We ran GGA-PBEsol on the monoclinic FeCoSb4 (110) surface (P2/m, monoclinic) (5.6 Å thick) and found that its magnetic moment per atom is 0.00 μB/atom.

When monoclinic Co3Pt4Ni2 (C2/m, monoclinic) is calculated with r²SCAN, the magnetic moment per atom is 1.03 μB/atom.

We ran r²SCAN on the trigonal TlCdCrCl6 (11-20) surface (P312, trigonal) (6.5 Å thick) and found that its magnetic moment per atom is 0.33 μB/atom.

When a (110) film of Co4Ni (approximately 8 Å thick, {210} in cubic notation, with ruthenium replacing the outermost cobalt) is calculated with mBEEF, the magnetic moment per atom is 1.65 μB/atom.

When a (100) film of Pt4Ni5 (approximately 8 Å thick, {110} in cubic notation, with iron replacing the outermost nickel) is calculated with HSE06 (remark: doubtful: the cells may be in different spin or electronic states, so their differences needn't come from the stated change), the magnetic moment per atom is 1.23 μB/atom.

When Cs2OsCl6 (Fm-3m) is calculated with AM05, the magnetic moment per atom is 0.22 μB/atom.

We ran HSE03 on the trigonal CoAuAgSn2 (11-20) surface (P3m1, trigonal) (4.3 Å thick) and found that its magnetic moment per atom is 0.36 μB/atom.

We ran optB88-vdW on tetragonal Ir5Co4 (I4/mmm, tetragonal) (remark: not the ground state) and found that its magnetic moment per atom is 0.64 μB/atom.

When a (001) film of FeRh2Al8 (about 11 Å thick (on the ordered crystal's own axes)) is calculated with GGA-PBEsol (remark: not the ground state), the magnetic moment per atom is 0.06 μB/atom.

We ran rVV10 on MnNb2S6 (C2/m) (remark: not the ground state) and found that its magnetic moment per atom is 0.32 μB/atom.

When hexagonal KCrO2 (P63/mmc, hexagonal) is calculated with LDA (remark: not the ground state), the magnetic moment per atom is 0.75 μB/atom.

When the tetragonal MnFe2B (110) surface (I-4, tetragonal) (11.8 Å thick) is calculated with GGA-PBEsol (remark: doubtful), the magnetic moment per atom is 0.63 μB/atom.

We ran r²SCAN on the (100) surface of LaRuFeSi2 (I-4m2) (6.2 Å film) and found that its magnetic moment per atom is 0.48 μB/atom.

We ran LDA on the (100) surface of Ca2RhF8 (C2/m) (9.0 Å film) (remark: doubtful: the smearing may have much effect on the result) and found that its magnetic moment per atom is 0.09 μB/atom.

We ran vdW-DF2 on tetragonal NdCoSb2 (P4/nmm, tetragonal) (remark: doubtful: the cells may be in different spin or electronic states, so their differences needn't come from the stated change) and found that its magnetic moment per atom is 1.00 μB/atom.

When Co3Ni5 (P2/m) is calculated with GGA-PBEsol, the magnetic moment per atom is 1.02 μB/atom.

We ran r²SCAN on the tetragonal Ti4RuCoCu2 (110) surface (P4mm, tetragonal) (8.6 Å thick) (remark: doubtful) and found that its magnetic moment per atom is 0.12 μB/atom.

When the Rh2O3(II)-type Fe2O3 (100) surface (3.4 Å thick) is calculated with LDA, the magnetic moment per atom is 1.41 μB/atom.

When the rhombohedral KIrF6 (11-20) surface (R-3m, rhombohedral) (11.4 Å thick) is calculated with LDA, the magnetic moment per atom is 0.25 μB/atom.

When the (100) surface of MnPt2Cu6 (C2/m) (10.5 Å film) is calculated with r²SCAN (remark: not the ground state), the magnetic moment per atom is 0.49 μB/atom.

We ran HSE06 on the orthorhombic BaMo2F8 (010) surface (Immm, orthorhombic) (12.5 Å thick) (remark: not the ground state) and found that its magnetic moment per atom is 0.55 μB/atom.

When the (110) surface of PrCrO4 (I41/amd) (5.1 Å film) is calculated with PBEsol+SOC, the magnetic moment per atom is 0.49 μB/atom.

We ran r²SCAN on L12 TiCo3 (Pm-3m, cubic) (remark: doubtful) and found that its magnetic moment per atom is 0.70 μB/atom.

We ran vdW-DF2 on the rhombohedral SrCrF6 (11-20) surface (R-3m, rhombohedral) (7.1 Å thick) and found that its magnetic moment per atom is 0.25 μB/atom.

We ran HISS on the orthorhombic CuMoO4 (110) surface (Cmcm, orthorhombic) (14.4 Å thick) and found that its magnetic moment per atom is 0.28 μB/atom.

We ran r2SCAN+D3(BJ)-ATM on the (10-10) surface of MgVN2 (R-3m) (5.0 Å film) and found that its magnetic moment per atom is 0.16 μB/atom.

When tetragonal Rb2IrClBr5 (I4mm, tetragonal) is calculated with r²SCAN, the magnetic moment per atom is 0.11 μB/atom.

We ran LDA on tetragonal Co2ZnAl3 (P4/mmm, tetragonal) and found that its magnetic moment per atom is 0.08 μB/atom.

We ran HSE06 on the orthorhombic Pt3Ni (110) surface (Pmmm, orthorhombic) (4.4 Å thick) and found that its magnetic moment per atom is 0.67 μB/atom.

We ran MS0 on the tetragonal Cr2As (100) surface (P4/nmm, tetragonal) (8.7 Å thick) (remark: doubtful) and found that its magnetic moment per atom is 1.12 μB/atom.

When the M-type GdTaO4 (110) surface (4.8 Å thick) is calculated with GGA-PBEsol, the magnetic moment per atom is 1.17 μB/atom.

We ran HSE06 on the (010) surface of SrCrMn2F8 (Cmmm) (11.1 Å film) (remark: not the ground state) and found that its magnetic moment per atom is 1.17 μB/atom.